First-principles data

interstitial C near SiO$_2$ on the (0001)/(000-1) faces of 4H-SiC, model 3, d = 4.9 Å into a-SiO$_2$, interface 1 (4H-SiC Si face, (0001)), 1O+1Si bonded at charge +2, 1O+2Si bonded at charge -1; HISS (remark: one site in one model; includes a wider rearrangement of the stack; the defect moves or rebonds away from this site; not converged with the cell's size; its depth differs with its charge; the same calculation in HSE06 missed its lab check); Fermi level above the 4H-SiC VBM at which charge states +2 and 0 have equal formation energy 0.59 eV